Computed values

| Formula | System | Theory | Remark | Result |
|---|---|---|---|---|
| CoAl(110)/wz-AlN(0001)/CoAl(110) stack in short circuit | 8 cation planes thick, CsCl-type CoAl strained to fit the film, abrupt single-domain model, polarized from bottom to top, with one N vacancy in the outermost layer at the bottom interface, one per 42 Å², neutral cell, planes counted from the interface that the polarization points away from | r2SCAN+rVV10 | not checked against measurements | out-of-plane polar offset Δz(cation–anion) at cation plane 8 0.64 Å |
| short-circuited TiN(111)/ZrO2(001)/TiN(111) capacitor with a polar Pca2_1 film and Ti-terminated electrodes | 10 cation planes thick, rock-salt TiN strained to fit the film, abrupt single-domain model, polarization counted from cubic fluorite, planes counted from the interface that the polarization points away from | r2SCAN+rVV10 | not checked against measurements | out-of-plane polar offset Δz(cation–anion) at cation plane 8 0.25 Å; out-of-plane polar offset Δz(cation–anion) at cation plane 9 0.24 Å |